First-principles data

HSE06 predicts that CoNiCu3(11-20) (space group R3m) (film 5.0 angstroms in thickness) has an electronic DOS in a window of about ±0.2 eV centered on the Fermi energy of 0.244 states/eV per atom, an electron spin polarization in an energy window around E_F of -24.43 % and a maximum site-projected spin moment of 2.079 μB.